{"formula": "Be1 C2 Mg1 N4", "sg": "C222", "xc": "DFT-HSE06", "remark": "doubtful: it includes the strain energy of another functional's geometry", "energy of mixing from BeCN2 and MgCN2 in the I-4m2 structure [meV/atom]": -0.793}
{"formula": "Be1 C4 Mg3 N8", "sg": "I222", "xc": "DFT-HSE06", "remark": "doubtful: it includes the strain energy of another functional's geometry", "energy of mixing from BeCN2 and MgCN2 in the I-4m2 structure [meV/atom]": -2.356}